DFT results

- Ga₂PN (Pmc2₁): GW (G₀W₀@HSE06) computed lowest direct bandgap 1.465 eV
- LaAlTiO5 (C2/c), +3% biaxial strain in the (001) plane: vdW-DF3-opt2 computed lowest direct bandgap 3.665 eV
- TiSn₃S₈ (R3̄m), (112̄0) plane strained biaxially by +1%: PBEsol0 computed lowest direct bandgap 2.118 eV
- Ag3TaSSe3 (R3m), -1% biaxial strain in the (11-20) plane: DFT (PBEsol) computed lowest direct bandgap 2.119 eV
- Hf₂PtS₂Se₄ (Cm): rev-vdW-DF2 computed lowest direct bandgap 0.867 eV
- BaPbIn₄O₈ (Pm): vdW-DF3-opt2 computed lowest direct bandgap 2.104 eV
- SO₂ (Aea2): rev-vdW-DF2 computed lowest direct bandgap 3.207 eV
- AuSbS₂ (Pnma), at p = 3 GPa: GLLB-SC computed lowest direct bandgap 1.701 eV